When triclinic SnCrNa₂Br₆ (P1) is calculated with r²SCAN+U+rVV10, the electron occupation of the 3d subshell per chromium atom is 4.6, the Cr 3d-band center vs. VBM (occupied states) is -2.08 eV, the electron occupation of the 5s subshell per tin atom is 1.9, the Sn 5s-band center vs. VBM (occupied states) is -5.74 eV, the electron occupation of the 5p subshell per tin atom is 1.4 and the electron occupation of the 4p subshell per bromine atom is 5.5.
When (CH3NH3)2AgInBr6 (P-3) is calculated with r²SCAN+rVV10, the effective mass of electrons in the (001) plane is 0.71 m_e and the m_e* along c is 3.6 m_e.